Computed values

| Crystal | Case | Theory | Remark | Result |
|---|---|---|---|---|
| clean Si(100)-p(2×2) with buckled dimers | surface Si atom (bonded to H and 3 Si, and to Al of the adsorbate; 0.6 Å below the adsorbate-free surface's top heavy atom) beside reacted AlHMe2 (split into CH4Al (on Si) and CH3 (on Si)), coverage 0.85 per nm² | r²SCAN on r²SCAN+rVV10 geometries | other products may be lower | Bader charge of Si (ground state) 0.06 e; Bader charge of Si (with the core hole, counting its charge) -0.83 e |
| α-quartz SiO2 | F_{O}–V_{Si}, charge -3 | r2SCAN | - | Bader charge of Si (one atom 4.5 Å from the defect's centre) 3.24 e; Bader charge of O (one atom 4.6 Å from the defect's centre) -1.61 e; Bader charge of O (one atom 4.8 Å from the defect's centre) -1.61 e; Bader charge of Si (one atom 5.7 Å from the defect's centre) 3.18 e; Bader charge of O (one atom 6.0 Å from the defect's centre) -1.60 e |
| beta-Si3N4 | Si_{i} center, charge +2 | r2SCAN | - | Bader charge of Si (one atom 3.2 Å from the defect's centre) 3.07 e |
| pristine (001) facet of C54-type TiSi2 | surface Si atom (bonded to 2 Si and 4 Ti, and to C of the adsorbate; level with the adsorbate-free surface's top heavy atom) beside reacted hexafluorobutadiene (split into C4F3 (on Si and Ti) and 3 × F (on Ti)), coverage 0.64 per nm² | r²SCAN on r²SCAN+rVV10 geometries | the thin slab distorts; the surface is metastable, as it has a lower form; other products may be lower | Bader charge of Si (ground state) 0.22 e; Bader charge of Si (with the core hole, counting its charge) -0.39 e |
| 4H-SiC | Cl_{C}–N_{C}, 4H polytype, charge +2, on the C site with 4 Si at 1.88 to 1.90 Å | r2SCAN | - | Bader charge of Si (one atom 1.8 Å from the defect's centre) 1.95 e; Bader charge of Si (mean over 2 atoms 2.5 Å from the defect's centre, the lower in value of 2 sorts there) 2.71 e; Bader charge of Si (mean over 2 atoms 2.5 Å from the defect's centre, the higher in value of 2 sorts there) 2.83 e; Bader charge of C (one atom 2.6 Å from the defect's centre) -2.73 e; Bader charge of C (one atom 2.7 Å from the defect's centre) -2.73 e; Bader charge of C (one atom 3.2 Å from the defect's centre) -2.73 e |
| bare CoSi2(111), ending in a Si-Co-Si trilayer | surface Si atom (bonded to 3 Co and 3 Si, and to N of the adsorbate; 0.1 Å below the adsorbate-free surface's top heavy atom) beside intact adsorbed NH3, coverage 0.91 per nm² | r²SCAN on r²SCAN+rVV10 geometries | - | Bader charge of Si (ground state) 0.86 e; Bader charge of Si (with the core hole, counting its charge) 0.00 e |
| H/Si0.5Ge0.5(100)-(2×1) with two H per dimer, one on each atom | surface Si atom (bonded to Si and 2 Ge, and to Ru of the adsorbate; 0.2 Å above the adsorbate-free surface's top heavy atom) beside reacted (benzene)(1,3-cyclohexadiene)ruthenium (turned into C12H15Ru (with H from the slab, on Si)), coverage 0.82 per nm² | r²SCAN on r²SCAN+rVV10 geometries | one random arrangement of the alloy; other products may be lower | Bader charge of Si (ground state) 0.71 e; Bader charge of Si (with the core hole, counting its charge) -0.44 e |